DFT results

At the PBEsol level, Ga3AlN4 [#215] (-1% [111] uniaxial strain) (remark: without LO-TO splitting) shows a top zone-centre optical mode of 700 cm-1.